Calculated properties

[r2SCAN+rVV10//rev-vdW-DF2] surface reaction CH₃OH_ads → CH₂OH_ads + H_ads on Ir(211) with 9.1 × 10¹⁴ cm⁻² of preadsorbed CO, supercell area of 1.09 nm² (remark: the same calculation in rev-vdW-DF2 missed its lab check on clean surfaces' barriers): activation energy (E_a) relative to the adsorbed reactant state = 0.88 eV, TS energy vs. gas-phase reactant = 0.02 eV, ΔE_TS relative to the clean surface (gas-phase reference for both) = 0.74 eV
[rev-vdW-DF2] the reaction Cu(cod)* → Cu* + cod* on Al/Cu-terminated η2-CuAl(001) (axes b < c < a), cod: 1,5-cyclooctadiene (remark: this method missed its lab check): activation energy (E_a) relative to the adsorbed reactant state = 0.94 eV
[optB88-vdW//rev-vdW-DF2] Rh(c-C(CHCH₃)CHCHCHCH)* → Rh* + c-C(CHCH₃)CHCHCHCH* on Rh(100) (remark: the same calculation in rev-vdW-DF2 missed its lab check; an adsorbate's ring lies on the surface, and has nearly left its metal; DFT didn't follow the whole path): activation energy (E_a) relative to the adsorbed reactant state = 0.61 eV
[RPBE//rev-vdW-DF2] dissociation of adsorbed CH₃N(CH)CHC(CH₂)O into adsorbed CH₃NCHC(CH₂)O and CH on Ni/Si-terminated NiSi(010) (lattice parameters b < a < c): activation energy (E_a) relative to the adsorbed reactant state = 1.36 eV
[r2SCAN+rVV10//rev-vdW-DF2] elementary step AlBrCl₂* → AlCl₂* + Br* on D0₂₃-type ZrAl₃(110) with Al termination (remark: the same calculation in rev-vdW-DF2 missed its lab check): activation energy (E_a) relative to the adsorbed reactant state = 0.09 eV, TS energy vs. gas-phase reactant = -2.27 eV
[rev-vdW-DF2] the reaction MoOF4* → MoF4* + O* on Mo(110) precovered with 3.6 C2H5 per nm², 1.12 nm² cell (remark: this method missed its lab check on clean surfaces' barriers; the layer rearranges into a higher form than its reference, and a lower one may exist; it may split as it lands): activation energy (E_a) relative to the adsorbed reactant state = 0.20 eV
[optB88-vdW//rev-vdW-DF2] H atom transfer from adsorbed C₂H₅ to the Al-terminated NiAl(100) surface, leaving C₂H₄* (remark: the same calculation in rev-vdW-DF2 missed its lab check): activation energy (E_a) relative to the adsorbed reactant state = 1.07 eV
[optB88-vdW//rev-vdW-DF2] H atom transfer from adsorbed CH₃N to the Al-terminated Ni₂Al₃(101̄1) surface, leaving CH₂N* (remark: the same calculation in rev-vdW-DF2 missed its lab check): activation energy (E_a) relative to the adsorbed reactant state = 0.77 eV
[rev-vdW-DF2] elementary step Al(acac)(CH₃)₂* → Al(acac)(CH₃)* + CH₃* on the nickel (111) surface, acac: acetylacetonate (remark: this method missed its lab check; a pose with a barely broken bond is lower; DFT didn't follow the whole path): activation energy (E_a) relative to the adsorbed reactant state = 0.14 eV
[r2SCAN+rVV10//rev-vdW-DF2] the reaction HCOOH* → HCO* + OH* on Ru(0001) precovered with 5.9 CO per nm², 1.02 nm² cell (remark: the same calculation in rev-vdW-DF2 missed its lab check on clean surfaces' barriers): activation energy (E_a) relative to the adsorbed reactant state = 0.46 eV, ΔE_TS relative to the clean surface (gas-phase reference for both) = 0.06 eV
[rev-vdW-DF2] SiH₃Cl* → SiH₂Cl* + H* on Cl-precovered, Si-terminated CoSi₂(111) (9.9 Cl/nm²), supercell area of 1.12 nm² (remark: this method missed its lab check on clean surfaces' barriers; the surface itself rearranges; the layer has a lower arrangement that the search missed; the layer rearranges into a higher form than its reference, and a lower one may exist; may include a further rebuilding of the surface; DFT didn't follow the whole path): activation energy (E_a) relative to the adsorbed reactant state = 1.60 eV
[optB88-vdW//rev-vdW-DF2] hydrogen transfer to the surface (SiHCl₃* → SiCl₃* + H*) on Si-terminated NiSi₂(111) with an initial Si adatom density of 15.6 nm⁻², supercell area of 1.15 nm² (remark: the same calculation in rev-vdW-DF2 missed its lab check on clean surfaces' barriers): activation energy (E_a) relative to the adsorbed reactant state = 0.75 eV, TS energy vs. gas-phase reactant = 0.30 eV, ΔE_TS relative to the clean surface (gas-phase reference for both) = 0.25 eV